With GW (G₀W₀@r²SCAN), we obtain for cubic SrPdF6 (strontium palladium fluoride) in Fm-3m a calculated smallest direct gap of 6.615 eV. With HISS, we obtain for Cu2CdSiSeTe3 in Cm (-3% uniaxial strain along [100]) a calculated smallest direct gap of 1.738 eV, an energy relative to the unstrained cell of 5.408 meV/atom and a uniaxial stress, positive in tension of -2.183 GPa. With DFT (r2SCAN), we obtain for cubic Fe7Pt intermetallic in Im-3m (on the lattice of Fe7Ni) a mean distance to the nearest neighbour of 2.469 Å and a mean distance from the Pt site to its 8 nearest neighbours of 2.469 Å. Calculations on tetragonal ordered ZnSe0.25S0.5Te0.25 in I-4 (+1% biaxial strain in the (100) plane) with DFT (PBEsol) (remark: without LO-TO splitting) yield a highest zone-center phonon frequency of 302 cm-1.